First-principles data

According to PBE, LaNO4 (I41/amd) has a static relative permittivity of 21.1.
At the PBE level, potassium bismuthate (R-3, No. 148) shows a static relative permittivity of 9.9.
At the PBE level, defect chalcopyrite cadmium gallium selenide (I-4, No. 82) shows a static relative permittivity of 11.1. Experiment gives it a static permittivity of 9.7 (in the basal plane).
According to PBE, HfGe<sub>2</sub>TiO<sub>8</sub> (C222, No. 21) has a static relative permittivity of 14.7.